Simulation summary

Within PET-OMat-S (machine-learned potential), In6As2SbP3 [Cm, #8] (remark: doubtful: the cell and its end members may not have kept one structure) is found to have a ΔH_mix relative to In3AsSb2 (Cmc21) and In3AsP2 (Cmc21) of 22.18 meV/atom.